Calculated properties

DFT-r2SCAN gives an O atom (bonded to 3 In; 3.39 Å from the defect) at an O vacancy holding one H (charge -1; as H on metal; the missing O was bonded to 4 In; nearest metals In at 1.9 Å, In at 2.0 Å, In at 2.3 Å, In at 2.3 Å and Ga at 3.5 Å) in amorphous mixed oxide of indium, gallium and zinc in the atomic proportions 3:1:2 (remark: such values missed their lab check; a learned potential made the glass; metals trap two of the electrons, and in HSE06 such forms are almost never as stable as charge +1) a ¹⁷O NMR quadrupolar coupling parameter C_Q of 5.88 MHz and an EFG asymmetry parameter η of 0.47.
DFT-PBEsol predicts that S substituting for Si at the coincidence interface of tetragonal WSi2(110) with Ta-terminated WC-type TaN(0001) (one solute atom per 0.71 nm², matched at 4:9 surface cells, rotated by 0.2°, TaN strained by 3.1% and 2.3%) (remark: the same calculation in r2SCAN missed its lab check; an idealized interface, with no sites tried inside the TaN; the conductor would break within itself first) has a Rice-Wang strengthening energy per solute atom (positive = strengthening, negative = embrittling), solute remaining on the WSi₂ surface of -1.27 eV.
DFT-r2SCAN gives P42/nmc ZrO₂ containing 6.25% uncompensated V_O per O site (stress-free, Zr32O60 cell) (remark: not checked against measurements) a shortest pseudocubic lattice parameter of 5.081 Å, an intermediate pseudocubic lattice constant of 5.081 Å and a longest pseudocubic lattice parameter of 5.198 Å.
r2SCAN+rVV10 predicts that AlCl₃ on unpassivated In₀.₅Ga₀.₅As(110) (coverage 0.69 per nm², intact) (remark: this method missed its lab check; the alloy is an ordered stand-in) has an adsorption energy relative to ½ Al₂Cl₆ of -1.47 eV.
HSE06 on r2SCAN geometries gives a Ga atom (bonded to 4 O; 3.85 Å from the defect) at an O vacancy holding two H (charge +2; as one H on metal and a hydroxyl; the missing O was bonded to 1 In, 1 Ga and 1 Zn; nearest metals Zn at 1.9 Å, Ga at 2.0 Å, In at 2.5 Å, Ga at 2.7 Å and Ga at 3.1 Å) in a-InGaZnO₄ (remark: such values missed their lab check; a learned potential made the glass) a NQCC C_Q for Ga-71 of 29.2 MHz.
DFT-PBEsol predicts that magnesium-doped wurtzite ZnO (33.3% of cation sites) ((0001) film at -1% biaxial strain, one quasi-random Zn32Mg16O48 cell) (remark: not checked against measurements) has an open-circuit LA velocity along c, v_L^D of 6.93 km s⁻¹.
RPBE//r2SCAN+rVV10 predicts that the reaction C2H2(g) → C2H2* (addition to dangling bonds; one C atom bonds to the bare site) at a bare C atom on 4H-SiC(0001̄) with H on all other sites (a neighbouring C bears H, 0.98 nm² cell) (remark: not checked against measurements) has a ΔE_ads before reaction (negative if bound) of 0.01 eV and an overall reaction energy, from the separated reactants to the product of -0.70 eV.
RPBE//rev-vdW-DF2 gives the reaction NiCp(NO)(g) + Si2H6(g) → NiSi2(s) + CpH(g) + 5/2 H2(g) + NO(g) (remark: this method missed its lab check, putting depositions too far uphill) a ΔE_elec of reaction of -0.08 eV, a reaction free energy at 200 °C with each gas at 1 bar of -1.52 eV, a reaction free energy at 300 °C with each gas at 1 bar of -1.79 eV and a reaction free energy at 400 °C with each gas at 1 bar of -2.08 eV.